DFT results

With r2SCAN, we obtain for hexagonal Au2ZnGa2 (P6_3/mmc) a total magnetic moment per atom of 0.00 Bohr magnetons per atom.
Calculations on tetragonal Pu3O4Te (P4/mmm) with r2SCAN (remark: the magnetic order is undecided) yield a total magnetic moment per atom of 1.75 Bohr magnetons per atom.
Calculations on cubic Ba2Sr6Ni (Fm-3m) with r²SCAN+rVV10 (remark: the magnetic order is undecided) yield a total magnetic moment per atom of 0.04 Bohr magnetons per atom.
With r²SCAN+rVV10, we obtain for orthorhombic TiZn4 (Imma) a total magnetic moment per atom of 0.00 Bohr magnetons per atom.
Calculations on La6As5Te (C2/m) with r²SCAN+rVV10 yield a total magnetic moment per atom of 0.00 Bohr magnetons per atom.
Calculations on Zn3Ni3(AsO4)4 (P21/c) with r²SCAN+U yield a total magnetic moment per atom of 0.00 Bohr magnetons per atom.
With r2SCAN, we obtain for monoclinic Gd7ScNb8O32 (C2) (remark: the magnetic order is undecided) a total magnetic moment per atom of 0.15 Bohr magnetons per atom.
Calculations on enargite-type Cu3PS4 with r2SCAN yield a total magnetic moment per atom of 0.00 Bohr magnetons per atom.
With r2SCAN, we obtain for tetragonal TiMo2B2 (P4/mbm) a total magnetic moment per atom of 0.00 Bohr magnetons per atom.
Calculations on orthorhombic LuNiO3 (Pnma) with r2SCAN yield a total magnetic moment per atom of 0.20 Bohr magnetons per atom.
Calculations on MgCdSeS (P3m1) with HSEsol yield a total magnetic moment per atom of 0.00 Bohr magnetons per atom.
With r²SCAN+rVV10, we obtain for RbHgI3 (P21/c) a total magnetic moment per atom of 0.00 Bohr magnetons per atom.
With LDA, we obtain for Sc4HfN5 (Immm) a total magnetic moment per atom of 0.00 Bohr magnetons per atom.
With r2SCAN, we obtain for monoclinic HfTi4N (C2/c) a total magnetic moment per atom of 0.00 Bohr magnetons per atom.
Calculations on orthorhombic Nb3As5O15 (Pnc2) with r²SCAN+rVV10 yield a total magnetic moment per atom of 0.00 Bohr magnetons per atom.
Calculations on tetragonal CdIn2GeAs4 (I-42m) with r²SCAN+rVV10 yield a total magnetic moment per atom of 0.00 Bohr magnetons per atom.
With r2SCAN, we obtain for Y2AsS (R-3m) a total magnetic moment per atom of 0.00 Bohr magnetons per atom.
With r2SCAN, we obtain for rhombohedral Ag3BO3 (R-3c) a total magnetic moment per atom of 0.00 Bohr magnetons per atom.
Calculations on trigonal SrIrTeO6 (P312) with r2SCAN (remark: the magnetic order is undecided) yield a total magnetic moment per atom of 0.00 Bohr magnetons per atom.
Calculations on monoclinic ordered AgInTe0.5Se1.5 (C2) with r2SCAN yield a total magnetic moment per atom of 0.00 Bohr magnetons per atom.
Calculations on half-Heusler NbCoSb (F-43m) with r2SCAN yield a total magnetic moment per atom of 0.33 Bohr magnetons per atom.
With r2SCAN, we obtain for monoclinic Co5Ga (C2/m) a total magnetic moment per atom of 1.42 Bohr magnetons per atom.
Calculations on tetragonal WMo8 (I4/mmm) with r2SCAN yield a total magnetic moment per atom of 0.00 Bohr magnetons per atom.
With r²SCAN+rVV10, we obtain for BaPb3O4 (P-62c) a total magnetic moment per atom of 0.00 Bohr magnetons per atom.